{"formula": "antipolar HfO2 (orthorhombic, Pbca, No. 61) with site occupancies of 6.25% La (cation) and 3.12% H (anion)", "case": "zero stress, one Hf30La2O62H2 special quasirandom structure (SQS)", "xc": "PBEsol", "remark": "not checked against measurements", "smallest of the three pseudocubic lattice parameters [Å]": 5.024, "bpc (apc ≤ bpc ≤ cpc) [Å]": 5.082, "pseudocubic long-axis length [Å]": 5.239}
{"formula": "ferroelectric Pca21-phase Hf0.5Zr0.5O2 with uncompensated V_O (1.56% of O sites)", "case": "film constrained in plane to the (001) net of the polar phase, biaxially strained by 0%, own lowest-energy orientation, alloy modeled by one Hf16Zr16O63 SQS", "xc": "PBEsol", "remark": "not checked against measurements", "smallest of the three pseudocubic lattice parameters [Å]": 5.034, "bpc (apc ≤ bpc ≤ cpc) [Å]": 5.047, "pseudocubic long-axis length [Å]": 5.241}
{"formula": "non-polar orthorhombic (Pbcn) HfO2 with La on 6.25% of the cation sites and compensating vacancies on 1.56% of the O sites, with the dopants filling adjacent cation planes in turn, normal to the polar phase's b axis", "case": "fully relaxed Hf30La2O63 supercell", "xc": "r2SCAN+rVV10", "remark": "not checked against measurements", "smallest of the three pseudocubic lattice parameters [Å]": 4.970, "bpc (apc ≤ bpc ≤ cpc) [Å]": 5.205, "pseudocubic long-axis length [Å]": 5.625}
{"formula": "Ca-doped monoclinic HfO2 (P21/c) with 3.12% of cation sites doped, charge-compensating O vacancies on 1.56% of O sites and uncompensated O vacancies on a further 3.12%", "case": "zero stress, one Hf31CaO61 special quasirandom structure (SQS)", "xc": "LDA", "remark": "not checked against measurements; only r2SCAN+rVV10 found the lowest electronic state", "smallest of the three pseudocubic lattice parameters [Å]": 5.051, "bpc (apc ≤ bpc ≤ cpc) [Å]": 5.137, "pseudocubic long-axis length [Å]": 5.214}
{"formula": "lanthanum-doped ZrO2 in the polar Pca2_1 phase, La on 6.25% of cation sites with compensating V_O on 1.56% of O sites", "case": "film constrained in plane to the (111) net of the polar phase, biaxially strained by -3%, own lowest-energy orientation, alloy modeled by one Zr30La2O63 SQS", "xc": "r2SCAN+rVV10", "remark": "not checked against measurements", "smallest of the three pseudocubic lattice parameters [Å]": 5.061, "bpc (apc ≤ bpc ≤ cpc) [Å]": 5.101, "pseudocubic long-axis length [Å]": 5.234}
{"formula": "tetragonal (P42/nmc) HfO2 with Sn on 6.25% of the cation sites", "case": "clamped to the polar phase's (001) plane at 0% biaxial strain, in its own lowest orientation, one quasi-random Hf30Sn2O64 cell", "xc": "PBEsol", "remark": "not checked against measurements; the tetragonal cell is distorted, and is tetragonal only on average", "smallest of the three pseudocubic lattice parameters [Å]": 5.017, "bpc (apc ≤ bpc ≤ cpc) [Å]": 5.081, "pseudocubic long-axis length [Å]": 5.234}
{"formula": "tetragonal (P42/nmc) Hf0.5Zr0.5O2 with Se on 1.56% of the anion sites", "case": "stress-free, one quasi-random Hf16Zr16O63Se cell", "xc": "r2SCAN+rVV10", "remark": "not checked against measurements; the tetragonal cell is distorted, and is tetragonal only on average", "smallest of the three pseudocubic lattice parameters [Å]": 5.099, "bpc (apc ≤ bpc ≤ cpc) [Å]": 5.112, "pseudocubic long-axis length [Å]": 5.246}
{"formula": "antipolar HfO2 (orthorhombic, Pbca, No. 61) with site occupancies of 3.12% Sc (cation) and 1.56% H (anion)", "case": "zero stress, one Hf31ScO63H special quasirandom structure (SQS)", "xc": "LDA", "remark": "not checked against measurements", "smallest of the three pseudocubic lattice parameters [Å]": 4.948, "bpc (apc ≤ bpc ≤ cpc) [Å]": 5.002, "pseudocubic long-axis length [Å]": 5.172}